DFT results

added Rh atom in a-Ti47N33O20, optimized from starting points in the largest free-volume pockets, avg. over sites by r2SCAN meta-GGA (remark: this method missed its lab check; a learned potential made the glass; the glass settled further at some sites; some hops end in hardly any well; single hops understate the barrier to diffusion) => barrier of the easiest single hop 1.21 eV, solution energy at the easiest hop's saddle (against bulk Rh) 2.21 eV
added Re atom in a-TaN, optimized from starting points in the largest free-volume pockets, avg. over sites by PBEsol on r2SCAN geometries (remark: the same calculation in r2SCAN missed its lab check; a learned potential made the glass; the glass settled further at some sites; single hops understate the barrier to diffusion) => barrier of the easiest single hop 2.00 eV, solution energy at the easiest hop's saddle (against bulk Re) 3.03 eV
an extra La atom in amorphous Ti37Al27C36, relaxed from the largest voids, mean over sites by PBEsol on r2SCAN geometries (remark: the same calculation in r2SCAN missed its lab check; a learned potential made the glass; single hops understate the barrier to diffusion) => barrier of the easiest single hop 1.71 eV, solution energy at the easiest hop's saddle (against bulk La) 1.87 eV
added Hg atom in a-Pd78Cu6Si16, optimized from starting points in the largest free-volume pockets, avg. over sites by PBEsol on r2SCAN geometries (remark: the same calculation in r2SCAN missed its lab check; a learned potential made the glass; single hops understate the barrier to diffusion) => barrier of the easiest single hop 0.80 eV
an extra Ti atom in amorphous TaN, relaxed from the largest voids, mean over sites by r2SCAN meta-GGA (remark: this method missed its lab check; a learned potential made the glass; single hops understate the barrier to diffusion) => barrier of the easiest single hop 1.72 eV, solution energy at the easiest hop's saddle (against bulk Ti) 0.66 eV
added Na atom in a-Cu50Ta50, optimized from starting points in the largest free-volume pockets, avg. over sites by PBEsol on r2SCAN geometries (remark: the same calculation in r2SCAN missed its lab check; a learned potential made the glass; some hops end in hardly any well; single hops understate the barrier to diffusion) => barrier of the easiest single hop 1.16 eV
added Al atom in a-TiSi, optimized from starting points in the largest free-volume pockets, avg. over sites by RPBE on r2SCAN geometries (remark: the same calculation in r2SCAN missed its lab check; a learned potential made the glass; other atoms move most in some hops; some hops don't start from their lowest state; single hops understate the barrier to diffusion) => barrier of the easiest single hop 0.93 eV, solution energy at the easiest hop's saddle (against bulk Al) 1.47 eV
an extra Ru atom in amorphous TiSi, relaxed from the largest voids, mean over sites by r2SCAN meta-GGA (remark: this method missed its lab check; a learned potential made the glass; a lower path may be missing; single hops understate the barrier to diffusion) => barrier of the easiest single hop 1.53 eV, solution energy at the easiest hop's saddle (against bulk Ru) 0.39 eV
added W atom in a-TaN, optimized from starting points in the largest free-volume pockets, avg. over sites by r2SCAN meta-GGA (remark: this method missed its lab check; a learned potential made the glass; other atoms move most in some hops; the glass settled further at some sites; some hops end in hardly any well; single hops understate the barrier to diffusion) => barrier of the easiest single hop 1.94 eV, solution energy at the easiest hop's saddle (against bulk W) 3.25 eV
added Cu atom in a-Ru50Zr50, optimized from starting points in the largest free-volume pockets, avg. over sites by PBEsol on r2SCAN geometries (remark: the same calculation in r2SCAN missed its lab check; a learned potential made the glass; single hops understate the barrier to diffusion) => barrier of the easiest single hop 0.66 eV
an extra Nb atom in amorphous TaN, relaxed from the largest voids, mean over sites by RPBE on r2SCAN geometries (remark: the same calculation in r2SCAN missed its lab check; a learned potential made the glass; other atoms move most in some hops; single hops understate the barrier to diffusion) => barrier of the easiest single hop 2.07 eV, solution energy at the easiest hop's saddle (against bulk Nb) 2.49 eV
added W atom in a-Hf41Si11N48, optimized from starting points in the largest free-volume pockets, avg. over sites by PBEsol on r2SCAN geometries (remark: the same calculation in r2SCAN missed its lab check; a learned potential made the glass; single hops understate the barrier to diffusion) => barrier of the easiest single hop 1.53 eV, solution energy at the easiest hop's saddle (against bulk W) 2.91 eV
added Mo atom in a-Pd80Si20, optimized from starting points in the largest free-volume pockets, avg. over sites by RPBE on r2SCAN geometries (remark: the same calculation in r2SCAN missed its lab check; a learned potential made the glass; the electronic state varies in some hops; single hops understate the barrier to diffusion) => barrier of the easiest single hop 0.92 eV
added Ir atom in a-Ru50Ti50, optimized from starting points in the largest free-volume pockets, avg. over sites by r2SCAN meta-GGA (remark: this method missed its lab check; a learned potential made the glass; single hops understate the barrier to diffusion) => barrier of the easiest single hop 1.28 eV
added Mo atom in a-Ta4N5, optimized from starting points in the largest free-volume pockets, avg. over sites by r2SCAN meta-GGA (remark: this method missed its lab check; a learned potential made the glass; the glass settled further at some sites; single hops understate the barrier to diffusion) => barrier of the easiest single hop 1.55 eV, solution energy at the easiest hop's saddle (against bulk Mo) 2.69 eV
added Cu atom in a-Ru37Ta37N26, optimized from starting points in the largest free-volume pockets, avg. over sites by r2SCAN meta-GGA (remark: this method missed its lab check; a learned potential made the glass; single hops understate the barrier to diffusion) => barrier of the easiest single hop 1.12 eV, solution energy at the easiest hop's saddle (against bulk Cu) 2.33 eV
added Ag atom in a-W36Si14N50, optimized from starting points in the largest free-volume pockets, avg. over sites by PBEsol on r2SCAN geometries (remark: the same calculation in r2SCAN missed its lab check; a learned potential made the glass; single hops understate the barrier to diffusion) => barrier of the easiest single hop 1.08 eV, solution energy at the easiest hop's saddle (against bulk Ag) 2.07 eV
added Rh atom in a-Ru80P20, optimized from starting points in the largest free-volume pockets, avg. over sites by PBEsol on r2SCAN geometries (remark: the same calculation in r2SCAN missed its lab check; a learned potential made the glass; some hops don't start from their lowest state; other atoms move most in some hops; some hops end in hardly any well; single hops understate the barrier to diffusion) => barrier of the easiest single hop 1.17 eV
added Mo atom in a-W39Si23N38, optimized from starting points in the largest free-volume pockets, avg. over sites by r2SCAN meta-GGA (remark: this method missed its lab check; a learned potential made the glass; the glass settled further at some sites; single hops understate the barrier to diffusion) => barrier of the easiest single hop 2.10 eV, solution energy at the easiest hop's saddle (against bulk Mo) 2.20 eV
added Y atom in a-Ti42C17N41, optimized from starting points in the largest free-volume pockets, avg. over sites by RPBE on r2SCAN geometries (remark: the same calculation in r2SCAN missed its lab check; a learned potential made the glass; other atoms move most in some hops; single hops understate the barrier to diffusion) => barrier of the easiest single hop 1.65 eV, solution energy at the easiest hop's saddle (against bulk Y) -0.82 eV
added Cu atom in a-Ta4N5, optimized from starting points in the largest free-volume pockets, avg. over sites by RPBE on r2SCAN geometries (remark: the same calculation in r2SCAN missed its lab check; a learned potential made the glass; the glass settled further at some sites; single hops understate the barrier to diffusion) => barrier of the easiest single hop 1.07 eV, solution energy at the easiest hop's saddle (against bulk Cu) 2.21 eV
an extra Cu atom in amorphous Ta50N32O18, relaxed from the largest voids, mean over sites by PBEsol on r2SCAN geometries (remark: the same calculation in r2SCAN missed its lab check; a learned potential made the glass; the glass settled further at some sites; single hops understate the barrier to diffusion) => barrier of the easiest single hop 0.73 eV, solution energy at the easiest hop's saddle (against bulk Cu) 1.73 eV
added Li atom in a-Ru50Ta50, optimized from starting points in the largest free-volume pockets, avg. over sites by r2SCAN meta-GGA (remark: this method missed its lab check; a learned potential made the glass; some hops end in hardly any well; single hops understate the barrier to diffusion) => barrier of the easiest single hop 0.88 eV
added Mo atom in a-Ru46W28N26, optimized from starting points in the largest free-volume pockets, avg. over sites by PBEsol on r2SCAN geometries (remark: the same calculation in r2SCAN missed its lab check; a learned potential made the glass; other atoms move most in some hops; some hops don't start from their lowest state; single hops understate the barrier to diffusion) => barrier of the easiest single hop 1.20 eV, solution energy at the easiest hop's saddle (against bulk Mo) 1.23 eV